CaCd2Zn2Te5 [R3m], [0001] axis strained uniaxially by +0.75%
functional: RS-DDH
computed bandgap energy: 1.59 eV

MnFe2ZnN [P4/mmm]
functional: SCAN
computed bandgap energy: 0.00 eV